Computed values

collinsite (Ca2Mg(PO4)2·2H2O); an estimate of Ce³⁺'s light (r2SCAN+U ΔSCF and a learned potential's force constants, scaled to measurement); estimated Ce³⁺ 5d–4f photoluminescence (PL) energy 3.64 eV
Bi6 O12 Te1 (R-3); r2SCAN+rVV10; elongation of the Wulff shape 1.85; particle flatness (Wulff model) 1; Wulff area ratio A_{hkl}/A_total for the dominant form 66 %; average surface energy of the equilibrium crystal shape 0.53 J/m2; formation energy ΔEf for a 5 nm crystallite -1.271 eV atom⁻¹; ECS sphericity 0.868